DFT-r2SCAN gives Hf3FeZn2 [Cmmm] a mean spins by Hirshfeld partitioning (Fe) of 1.56 μB.